DFT results

formula	symmetry	method	remark	total magnetic moment per atom [μB per atom]
δ′-SrSiO3	P21/c	DFT-r2SCAN	-	0.00
olivine-type Mg2SiSe4	-	DFT-r2SCAN	-	0.00
TiCuSn	No. 186	r²SCAN+rVV10	the magnetic order is undecided	0.00
Cu2CdSiTe2S2	No. 5	DFT-HSE06	-	0.00
tetragonal WO3	No. 129	r²SCANh	-	0.00
Ba4PbBi3O12	No. 12	DFT-r2SCAN	-	0.00
Ag4Bi2O5	No. 52	r²SCANh	-	0.00
Y2CuGe	No. 38	DFT-r2SCAN	-	0.00
Ruddlesden-Popper Sr2TiO4	No. 139	r²SCAN+rVV10	-	0.00
kesterite AgCuZnSnSe4	-	DFT-HSE06	-	0.00
BaAgIn6	No. 123	DFT-r2SCAN	-	0.00
FeCo3Al2	No. 123	r²SCAN+rVV10	-	0.87
La4GeTe3	No. 65	DFT-PBEsol	-	0.00
Na2Te4O9	P-1	DFT-r2SCAN	-	0.00
KTbS2	No. 166	DFT-r2SCAN	4f moments left out	0.00
MgS	No. 216	DFT-r2SCAN	-	0.00
Ni3Be2Si	No. 164	r²SCAN+rVV10	-	0.00
Cu3Co3Te2O12	R-3	r²SCAN+U	-	0.00
Hf8C3N4	No. 12	DFT-r2SCAN	-	0.00
Ga2SnTe	P-4m2	DFT-HSE06	-	0.00
BeZnSi2P4	No. 82	DFT-r2SCAN	-	0.00
ordered PbZr0.4Ti0.6O3	No. 8	DFT-r2SCAN	-	0.00
NiAlO3	No. 2	DFT-r2SCAN	-	0.00
Bi24Nb2O41	P222	DFT-PBEsol	-	0.00